First-principles data

When the (11-20) face of La2NiOsO6 [#148] is calculated with DFT (r2SCAN), the surface formation energy is 1.2 J m-2.

We ran anisotropic Eliashberg theory in r²SCAN on Ti2TcAl [#225] and found that its Tc (anisotropic Eliashberg, r2SCAN, any SOC correction included) is 0.0 K.

When the (102) face of Y3RuGe2 [#62] is calculated with DFT (PBEsol), the surface formation energy is 1.2 J m-2.

When Mg2HgCdSe4 [#121] is calculated with r²SCAN+rVV10, the κL along a at 300 K (BTE, r2SCAN) is 2.22 W/(m K), the phonon thermal conductivity along b at 300 K from r²SCAN Boltzmann transport calculations is 2.22 W/(m K), the lattice thermal conductivity κL in the c direction at 300 K from the phonon BTE with the r2SCAN functional is 1.24 W/(m K), the phonon MFP at 50% of cumulative κL at 300 K from the Boltzmann transport equation with r2SCAN is 15.3 nm, the r2SCAN-BTE orientationally averaged lattice thermal conductivity at 300 K in the isotopically pure limit is 1.92 W/(m K) and the four-phonon contribution to the total scattering rate of heat-carrying phonons at 300 K (BTE, r2SCAN) is 27.8 %.

We ran r²SCAN+U on starovaite (KCu5V3O13) and found that its theoretical Kane energy at the minimum direct band gap is 0.00 eV, its theoretical offset of the absorption edge above Eg is 0.17 eV, its 589 nm birefringence is 0.092 and its index of refraction n for 589 nm light is 2.63.

We ran r²SCANh on Sc6ReO12 [#148] (remark: the magnetic order is undecided) and found that its largest atomic magnetic moment is 0.45 Bohr magnetons, its magnetisation μ0M is 0.00 T and its energy gain of the FM state over the most stable alternative spin configuration is 0.0 meV per magnetic atom.

When the (111) face of monoclinic CaGa2O4 is calculated with DFT (r2SCAN), the surface formation energy is 1.2 J m-2.

We ran DFT (r2SCAN) on YPd2In4 [#123] and found that its theoretical density is 8.33 g/cm³, its formation energy ΔEcp relative to the most competing phases is 63 meV atom⁻¹, its crystal binding energy relative to isolated atoms is 3.72 eV per atom and its total density of states (TDOS) at EF is 0.32 per eV per atom.

When orthorhombic CaTiO3 [Pnma] is calculated with the Bethe-Salpeter equation for an X-ray absorption spectrum (on r²SCAN's bands) (remark: at one of O's 2 sites), the X-ray absorption cross section at the first maximum of the oxygen K edge from the Bethe–Salpeter equation is 1.79 Mb.

When Ca3AlAs3 [#62] is calculated with DFT (r2SCAN), the volume per atom is 25 Å3/atom.

We ran AMSET without the carriers' screening of phonons (r²SCAN's bands fitted to HSE06's, without spin-orbit coupling) on Cu2Ga2SeS3 [#5] (temperature: 900, bands: hse06, carriers: holes, doping: 19) and found that its p-type carrier mobility at 900 K computed with AMSET is 11 cm² V⁻¹ s⁻¹, its μh (AMSET, 900 K, second-best axis) is 11 cm² V⁻¹ s⁻¹, its relative contribution of polar optical phonons to hole scattering in the pure crystal at 900 K is 96 %, its polar optical phonon scattering rate of holes in the pure crystal at 900 K is 159.7 per ps, its μp from AMSET at 900 K and 10¹⁹ holes/cm³ is 9 cm² V⁻¹ s⁻¹ and its σ (p = 10¹⁹ cm⁻³, 900 K, AMSET) is 15 S/cm.

We ran DFT (r2SCAN) on BaCu2As4 [#70] and found that its theoretical density is 6.02 g/cm³, its formation energy ΔEcp relative to the most competing phases is -3 meV atom⁻¹, its crystal binding energy relative to isolated atoms is 3.51 eV per atom and its total density of states (TDOS) at EF is 0.24 per eV per atom.